- baddeleyite (ZrO₂), defect pair of an O monovacancy and an O monovacancy (V(O)–V(O)), charge -1, spin 1/2, on the O site with 4 Zr at a mean 2.21 Å and the O site with 4 Zr at a mean 2.21 Å, about Ci symmetry, nucleus: Zr with 5 O at 2.06 to 2.26 Å, with the most spin, mean of 2 alike: HSE06 (remark: not checked against measurements; the sign means little, as η is near 1) quadrupole coupling eQVzz/h of ⁹¹Zr -23.9 MHz, field-gradient asymmetry η 0.91
- ordered Hf₀.₅Zr₀.₅O₂ [Pc, monoclinic], defect pair of an O monovacancy and H in an interstitial position (V(O)–Hᵢ), polar orthorhombic phase, Hf and Zr in alternate (001) planes, charge -2, spin 1/2, on the O site with 1 Hf and 2 Zr at a mean 2.11 Å, about C1 symmetry, nucleus: Zr with 1 H at 2.10 Å and 6 O at 2.10 to 2.75 Å, 3.17 Å from the atom with the most spin: PBEsol on HSE06 geometries (remark: not checked against measurements) quadrupole coupling eQVzz/h of ⁹¹Zr 27.0 MHz
- zircon-type ZrSiO₄, Zr monovacancy (V(Zr)), charge +1, spin 1/2, about C1 symmetry, nucleus: Zr with 8 O at 2.00 to 2.38 Å, 2.38 Å from the atom with the most spin: r2SCAN on HSE06 geometries (remark: the state is in doubt; the sign means little, as η is near 1) quadrupole coupling eQVzz/h of ⁹¹Zr -41.0 MHz